Calculated properties

1. uranium tantalum boride (UTaB4) (P6/mmm): r2SCAN density 12.66 g cm⁻³, formation energy with respect to competing phases -99 meV per atom, E_coh per atom 7.14 eV atom⁻¹, total density of states (TDOS) at EF 0.36 per eV per atom